Mo(110) (clean surface), surface Mo atom (bonded to 10 Mo, and to Cl and Al of the adsorbate; 0.1 Å above the adsorbate-free surface's top heavy atom) beside intact adsorbed AlCl3, at a coverage of 0.89/nm² by r²SCAN+rVV10 (remark: at best metastable, as a reacted form is lower) → shortest Mo–Mo bond length 2.70 Å, upper end of the Mo–Mo bond-length range 3.16 Å, Mo–Cl bond length to the adsorbate 2.56 Å, Mo–Al bond length to the adsorbate 2.98 Å